First-principles data

Task: estimate the optB88-vdW//rev-vdW-DF2 result for the reaction MoCp(CO)2(NO)* → Mo(cyclo[CCHCHCHCH])(CO)2(NO)* + H* on Mo(110) precovered with 4.6 NH per nm² (lateral cell area: 1.75 nm²) (remark: the same calculation in rev-vdW-DF2 missed its lab check on clean surfaces' barriers; the barrier may be far too high, as the path may not begin at the reactant's lowest pose).
Answer: transition-state energy relative to the gas-phase reactant -4.03 eV and change in apparent activation energy relative to the clean surface, both measured from the gas phase -0.11 eV

Q: What does optB88-vdW//rev-vdW-DF2 give for the reaction IrCp(CO)2* → IrCp(CO)* + CO* on Ir(211) precovered with 7.7 CO per nm² (1.82 nm² cell) (remark: the same calculation in rev-vdW-DF2 missed its lab check on clean surfaces' barriers)?
A: The transition-state energy relative to the gas-phase reactant is -2.75 eV and the change in apparent activation energy relative to the clean surface, both measured from the gas phase is 1.92 eV.

Q: What does optB88-vdW//rev-vdW-DF2 give for the reaction Ru(cymene)(chd)* → Ru(cyclo[C(CH(CH3)2)CHCHC(CH2)CHCH])(chd)* + H* on Ru(0001) precovered with 7.5 O per nm² (1.59 nm² cell, chd: 1,3-cyclohexadiene, cymene: p-cymene) (remark: the same calculation in rev-vdW-DF2 missed its lab check on clean surfaces' barriers; any barrier to entering the layer is left out)?
A: The transition-state energy relative to the gas-phase reactant is -0.76 eV.

Task: estimate the r²SCAN+rVV10//rev-vdW-DF2 result for Rh(CH2CHCH2)3* → Rh(CH2CHCH2)2(CH2CHCH)* + H* on Rh(211) already carrying 7.3 × 10¹⁴ CO/cm² (lateral cell area: 1.78 nm²) (remark: the same calculation in rev-vdW-DF2 missed its lab check on clean surfaces' barriers; the barrier may be too high, as the path starts above the reactants' lowest state; any barrier to entering the layer is left out; the slab's lower magnetic state isn't used).
Answer: transition-state energy relative to the gas-phase reactant -2.43 eV